First-principles data

Q: What does r2SCAN give for N3ScTi2 (Immm)?
A: The formation energy is -2.01 eV/atom.

Task: estimate the r2SCAN result for AlCaGe (P-6m2).
Answer: formation energy -0.53 eV/atom

Q: What does r2SCAN give for BeNiZr (P63/mmc)?
A: The formation energy is -0.31 eV/atom.

Task: estimate the r2SCAN result for rubidium lead trifluoride (RbPbF3) (R3c).
Answer: formation energy -2.69 eV/atom

Task: estimate the r2SCAN result for NaTaO2F2 (Pnc2).
Answer: formation energy -3.18 eV/atom

Q: What does r2SCAN+D4 give for molybdenum dioxydibromide (MoO2Br2) (Cc)?
A: The formation energy is -1.43 eV/atom.
As measured, MoO2Br2 (phase not stated) has a formation enthalpy of -148.6 kcal/mol (298 K).

Task: estimate the HSE06 result for lithium zinc antimonide (LiZnSb) (F-43m).
Answer: formation energy -0.45 eV/atom

Task: estimate the r2SCAN result for B2C2O7 (R32).
Answer: formation energy -1.80 eV/atom

Q: What does r2SCAN+rVV10 give for S3ScY (R3c)?
A: The formation energy is -2.28 eV/atom.

Q: What does r2SCAN give for CdCu (Fd-3m)?
A: The formation energy is 0.13 eV/atom.

Task: estimate the r2SCAN result for La3Si3Y2 (P63/mcm).
Answer: formation energy -0.68 eV/atom

Q: What does PBEsol give for CuLi3O4Tm (P-1)?
A: The formation energy is -2.00 eV/atom.